Calculated properties

compound  case  method  remark  SOC correction to E_V − E_F in a rigid-band model of the pristine host at equal hole density [eV]
F-43m phase of InAs with Hg-for-In substitution at 6.25% of the In positions (doping level 1.1×10²¹ cm⁻³)  periodic array of neutral dopants, at the undoped r2SCAN+rVV10 lattice  DFT-r2SCAN  not checked against measurements  0.102
2H-MoTe2 (P63/mmc) with As on 1.56% of the Te sites (4.1×10²⁰ cm⁻³)  bulk layered crystal, periodic array of neutral dopants, at the undoped r2SCAN+rVV10 lattice  r²SCAN on r²SCAN+rVV10 geometries  not checked against measurements  -0.017
magnesium-doped germanium (Fd-3m) with a substitutional dopant concentration of 6.8×10²⁰ cm⁻³ (1.56 at.%)  periodic array of neutral dopants, at the undoped r2SCAN lattice, conduction band edge taken at L  DFT-r2SCAN  not checked against measurements  0.092
diamond (space group Fd-3m) doped with 0.781 at.% substitutional boron on carbon sites (1.4×10²¹ atoms/cm³)  periodic array of neutral dopants, at the undoped r2SCAN lattice  DFT-r2SCAN  not checked against measurements  0.004